DFT results

1. orthorhombic MoPSb (Cmc2$_{1}$): LDA DOS near E$_{F}$ (about ±0.2 eV) 0.233 states/eV per atom
2. BaZnGa2Ge (I-4m2): PBEsol DOS near E$_{F}$ (about ±0.2 eV) 0.289 states/eV per atom
3. AlB2-type NbB2 (P6/mmm), +3.6% biaxial strain in the (10-10) plane, other dimensions held: SG4 DOS near E$_{F}$ (about ±0.2 eV) 0.381 states/eV per atom, ⟨v$_{F}$⟩ 7.529 10⁵ m/s, strain energy 49.35 meV atom⁻¹, average of the two in-plane principal stresses (tension taken as positive) 22.48 GPa
4. rhombohedral ScCuAl$_{4}$Ge$_{2}$ (R$\bar{3}$m), sheared by +1.2% between the [0001] and [11$\bar{2}$0] axes: PBEsol DOS near E$_{F}$ (about ±0.2 eV) 0.200 states/eV per atom, strain energy 0.464 meV atom⁻¹, τ 0.709 GPa
5. cubic Mn$_{2}$CuSi (F$\bar{4}$3m): PBEsol (remark: doubtful) DOS near E$_{F}$ (about ±0.2 eV) 0.651 states/eV per atom, ⟨v$_{F}$⟩ 1.980 10⁵ m/s, electron spin polarization in an energy window around E$_{F}$ 88.23 %, maximum atom-resolved spin moment 2.284 μ_B
6. cubic MnRu$_{2}$Zn (Fm$\bar{3}$m): SCAN (remark: not the ground state; doubtful) DOS near E$_{F}$ (about ±0.2 eV) 0.833 states/eV per atom, ⟨v$_{F}$⟩ 3.409 10⁵ m/s, electron spin polarization in an energy window around E$_{F}$ 23.72 %, maximum atom-resolved spin moment 3.165 μ_B
7. cubic Cd$_{3}$PbS$_{4}$ (Pm$\bar{3}$m): HSE06 DOS near E$_{F}$ (about ±0.2 eV) 0.075 states/eV per atom
8. rhombohedral MnNi$_{2}$Al$_{4}$ (R$\bar{3}$m): PBEsol DOS near E$_{F}$ (about ±0.2 eV) 0.643 states/eV per atom, electron spin polarization in an energy window around E$_{F}$ -65.28 %, maximum atom-resolved spin moment 1.897 μ_B, μ$_{orb}$ of the most magnetic element 0.029 μ_B
9. CoNiIr (P3m1): r2SCAN-L DOS near E$_{F}$ (about ±0.2 eV) 1.258 states/eV per atom, ⟨v$_{F}$⟩ 3.019 10⁵ m/s, electron spin polarization in an energy window around E$_{F}$ -34.94 %, maximum atom-resolved spin moment 1.835 μ_B
10. orthorhombic NbW$_{2}$Ge$_{2}$Si$_{4}$ (Fmm2): HSE06 DOS near E$_{F}$ (about ±0.2 eV) 0.237 states/eV per atom
11. monoclinic HfNi$_{3}$Si$_{4}$ (Pm): vdW-DF-cx DOS near E$_{F}$ (about ±0.2 eV) 0.391 states/eV per atom
12. tetragonal La$_{2}$Pd$_{2}$Tl (P4/mbm): v2-sregTM (remark: doubtful) DOS near E$_{F}$ (about ±0.2 eV) 0.567 states/eV per atom